We ran r2SCAN meta-GGA on SiW (space group P4/nmm, no. 129) and found that its lowest Γ-point phonon frequency excluding acoustic modes (imaginary reported as negative) is 173.6 cm^-1, its basal-plane resistivity due to electron-phonon scattering at room temperature is 14.75 μΩ·cm, its c-axis electron-phonon resistivity at room temperature is 15.67 μΩ·cm, its electron-phonon mass enhancement parameter λ is 0.162 and its electron mean free path at room temperature is 17.89 nm.
When γ′-TaCo3 is calculated with r2SCAN meta-GGA, the lowest Γ-point phonon frequency excluding acoustic modes (imaginary reported as negative) is 177.0 cm^-1.
When La2PdCuGe2 (space group P-6m2, no. 187) (under an applied pressure of 6 GPa) is calculated with HSE06 hybrid DFT, the lowest Γ-point phonon frequency excluding acoustic modes (imaginary reported as negative) is -39.18 cm^-1.
We ran r2SCAN meta-GGA on HfZr3W4N4 (space group I4mm, no. 107) and found that its lowest Γ-point phonon frequency excluding acoustic modes (imaginary reported as negative) is 119.4 cm^-1.
We ran DFT (PBEsol) on Al3P2Sb (space group Imm2, no. 44) and found that its lowest Γ-point phonon frequency excluding acoustic modes (imaginary reported as negative) is 82.69 cm^-1.
We ran DFT (PBEsol) on Au2HgGeTe4 (space group I-42m) and found that its lowest Γ-point phonon frequency excluding acoustic modes (imaginary reported as negative) is 18.65 cm^-1.
We ran DFT (PBEsol) on Li2TiF6 (space group P-31m, no. 162) (shear strain of +1.12% between the [0001] and [1-100] directions) and found that its lowest Γ-point phonon frequency excluding acoustic modes (imaginary reported as negative) is 168.3 cm^-1, its mean electronic dielectric constant ε∞ is 2.580 and its static refractive index n(0) averaged over directions is 1.606.
We ran DFT (PBEsol) on AgInTe2 (space group R3m, no. 160) and found that its lowest Γ-point phonon frequency excluding acoustic modes (imaginary reported as negative) is 25.45 cm^-1.
We ran HSE06 hybrid DFT on Ba2PtZn (space group Amm2, no. 38) and found that its lowest Γ-point phonon frequency excluding acoustic modes (imaginary reported as negative) is 44.44 cm^-1.
When RbGeSbBr6 (space group P312, no. 149) is calculated with DFT (PBEsol), the lowest Γ-point phonon frequency excluding acoustic modes (imaginary reported as negative) is 13.98 cm^-1, the mean electronic dielectric constant ε∞ is 4.074 and the static refractive index n(0) averaged over directions is 2.018.
We ran HSE06 hybrid DFT on Sc2SiTe (space group R-3m, no. 166) (+2% (10-10) biaxial strain) and found that its lowest Γ-point phonon frequency excluding acoustic modes (imaginary reported as negative) is 118.2 cm^-1.
We ran PET-MAD-S 1.6 (machine-learned potential) on PbCdSn2Se4 (space group C2/m, no. 12) and found that its lowest Γ-point phonon frequency excluding acoustic modes (imaginary reported as negative) is 31.28 cm^-1.
When MgHg2Sn2Se5 (space group R3m, no. 160) is calculated with DFT (PBEsol), the lowest Γ-point phonon frequency excluding acoustic modes (imaginary reported as negative) is 22.42 cm^-1.
When CsCdBiCl6 (space group P312, no. 149) (lattice fixed to that of TlCdBiCl6) is calculated with r2SCAN meta-GGA, the lowest Γ-point phonon frequency excluding acoustic modes (imaginary reported as negative) is -27.56 cm^-1, the mean electronic dielectric constant ε∞ is 3.054, the static refractive index n(0) averaged over directions is 1.748 and the double refraction (ne − no) is -0.100.
We ran PET-OMat-S+D3(BJ) (machine-learned potential) on NaBO2 (space group Cmc21, no. 36) (uniaxial strain ∥ [010]: +3%) (remark: doubtful: it relaxed to a cell whose proportions differ from the given one's by over 8%) and found that its lowest Γ-point phonon frequency excluding acoustic modes (imaginary reported as negative) is 21.41 cm^-1.
We ran DFT (PBEsol) on Sc2S3 (space group R-3c, no. 167) (-0.8% (11-20) biaxial strain) and found that its lowest Γ-point phonon frequency excluding acoustic modes (imaginary reported as negative) is 104.8 cm^-1, its mean electronic dielectric constant ε∞ is 8.805 and its static refractive index n(0) averaged over directions is 2.967.
When InAl4BP6 (space group P3m1, no. 156) is calculated with SevenNet-0 (machine-learned potential), the lowest Γ-point phonon frequency excluding acoustic modes (imaginary reported as negative) is 32.41 cm^-1.
We ran DFT-LDA on MoW3Te8 (space group P-6m2, no. 187) and found that its lowest Γ-point phonon frequency excluding acoustic modes (imaginary reported as negative) is 71.73 cm^-1.
When In4PAs2Sb (space group P-4m2, no. 115) is calculated with GFN1-xTB (tight binding), the lowest Γ-point phonon frequency excluding acoustic modes (imaginary reported as negative) is -25.51 cm^-1.
When TiRuRhSn (space group F-43m) is calculated with PET-MAD-S 1.6 (machine-learned potential), the lowest Γ-point phonon frequency excluding acoustic modes (imaginary reported as negative) is 161.6 cm^-1.
We ran DFT (PBEsol) on LaNiO2 (space group P4/mmm) (-1.6% biaxial strain in the (001) plane) and found that its lowest Γ-point phonon frequency excluding acoustic modes (imaginary reported as negative) is 103.3 cm^-1.
When CoCu7 (space group Fm-3m) is calculated with PET-OMat-S (machine-learned potential) (remark: not the ground state), the lowest Γ-point phonon frequency excluding acoustic modes (imaginary reported as negative) is 118.2 cm^-1.
We ran DFT (PBEsol) on Li2GeSe2Te (space group Imm2, no. 44) (-1.5% (001) biaxial strain) and found that its lowest Γ-point phonon frequency excluding acoustic modes (imaginary reported as negative) is 45.15 cm^-1.
When MgPbZnSnTe4 (space group P2/m) is calculated with r2SCAN meta-GGA, the lowest Γ-point phonon frequency excluding acoustic modes (imaginary reported as negative) is -33.12 cm^-1.
When Sn2Hg2ZnS5 (space group R3m) is calculated with PET-MAD-S 1.6 (machine-learned potential), the lowest Γ-point phonon frequency excluding acoustic modes (imaginary reported as negative) is -34.47 cm^-1.
We ran r2SCAN meta-GGA on In4PBi3 (space group P-43m, no. 215) and found that its lowest Γ-point phonon frequency excluding acoustic modes (imaginary reported as negative) is 29.25 cm^-1.
We ran EAM (force field) on Ta4W5 (space group P-3m1, no. 164) and found that its lowest Γ-point phonon frequency excluding acoustic modes (imaginary reported as negative) is 88.63 cm^-1.
We ran DFT (PBEsol) on SnSi3 (space group P-4m2, no. 115) (under an applied pressure of 1 GPa) and found that its lowest Γ-point phonon frequency excluding acoustic modes (imaginary reported as negative) is 84.85 cm^-1.
When In2GaAl2P5 (space group R3m, no. 160) is calculated with GFN1-xTB (tight binding), the lowest Γ-point phonon frequency excluding acoustic modes (imaginary reported as negative) is 37.81 cm^-1.
We ran r2SCAN meta-GGA on PbSc2RuO6 (space group R3, no. 146) ((0001)-plane biaxial strain: +2%, cell clamped out of plane) and found that its lowest Γ-point phonon frequency excluding acoustic modes (imaginary reported as negative) is -414.5 cm^-1.
When InS (space group Pnnm) is calculated with r2SCAN meta-GGA, the lowest Γ-point phonon frequency excluding acoustic modes (imaginary reported as negative) is 41.26 cm^-1, the mean electronic dielectric constant ε∞ is 7.840 and the static refractive index n(0) averaged over directions is 2.800.
We ran Stillinger-Weber (force field) on Hg2Zn4S5Se (space group R3m, no. 160) (+2% (0001) biaxial strain) and found that its lowest Γ-point phonon frequency excluding acoustic modes (imaginary reported as negative) is 32.95 cm^-1.